[r²SCAN+rVV10] TiBi2(101) surface (I4/mcm), 6.7 Å thin film: density of states within about 0.2 eV of the Fermi energy = 0.681 states/eV per atom